crystal; case; method; remark; adsorption energy for molecular (undissociated) adsorption, negative if favorable [eV]
a-SiO2 (4.1 OH/nm²); butylamine adsorbed, 1.45 nm² of surface per supercell; rev-vdW-DF2//r²SCAN+rVV10; "not checked against measurements; one patch of a glass that a learned potential made; the slab has a lower form"; -1.29
Ru(0001) (clean surface); "tetrakis(dimethylamido)hafnium adsorbed on a full inhibitor layer of benzenethiol (bound by PhSH → C6H5* + S* + ½ H2; 1.9 per nm²), 1.57 nm² of surface per supercell"; rev-vdW-DF2//r²SCAN+rVV10; not checked against measurements; -0.75
Mo(110) (clean surface); "MoCl5 adsorbed on a full inhibitor layer of aniline (bound by aniline → C6H6N* + ½ H2; 2.6 per nm²), 1.54 nm² of surface per supercell"; r²SCAN+rVV10; "not checked against measurements; the adsorbed precursor is ionized, so this holds only at about one per cell"; -2.32
pristine (100) surface of TiN; (tert-butyl)(dimethylamino)dimethylsilane adsorbed, 1.16 nm² of surface per supercell; rev-vdW-DF2//r²SCAN+rVV10; not checked against measurements; -0.87
amorphous Si3N4 with 4.3 NH2 and 4.3 NH per nm², carrying the product of Mo(C6H6)2 → Mo(C6H6)* + C6H6; H2 adsorbed, 1.16 nm² of surface per supercell; optB88-vdW//r²SCAN+rVV10; "not checked against measurements; includes a rearrangement of the surface; one patch of a glass that a learned potential made; the adsorbed molecule has a nearly broken bond; the precursor's own reaction is doubtful; the slab has a lower form"; -0.09
a-Al2O3 (7.2 OH/nm²); acetic acid adsorbed, 1.11 nm² of surface per supercell; ωB97M-V//r²SCAN+rVV10; "not checked against measurements; includes a surface proton's move; one patch of a glass that a learned potential made; the slab has a lower form"; -1.42
Pt(111) (clean surface); "tricarbonyl(trimethylenemethane)ruthenium adsorbed on a full inhibitor layer of acetylacetone (enol) (bound by Hacac → C5H7O2* + ½ H2; 2.4 per nm²), 1.67 nm² of surface per supercell"; rev-vdW-DF2//r²SCAN+rVV10; not checked against measurements; -0.57
W(110) (clean surface); "MoCl5 adsorbed on a full inhibitor layer of p-toluidine (bound by toluidine → C7H8N* + ½ H2; 2.0 per nm²), 1.48 nm² of surface per supercell"; rev-vdW-DF2//r²SCAN+rVV10; "not checked against measurements; the adsorbed precursor is ionized, so this holds only at about one per cell"; -2.52
Cu(111) (clean surface); "bis(ethylcyclopentadienyl)ruthenium adsorbed on a full inhibitor layer of pivalic acid (bound by tBuCOOH → C5H9O2* + ½ H2; 3.4 per nm²), 1.48 nm² of surface per supercell"; r²SCAN+rVV10; not checked against measurements; -0.55
a-HfO2 (6.7 OH/nm²); "methoxo(methyl)bis(methylcyclopentadienyl)hafnium adsorbed on a full inhibitor layer of trimethoxy(propyl)silane (bound by Si(nPr)(OMe)3 + H* → SiC5H13O2* + CH4O; 2.5 per nm²), 1.19 nm² of surface per supercell"; r²SCAN+rVV10; "not checked against measurements; one patch of a glass that a learned potential made"; -0.83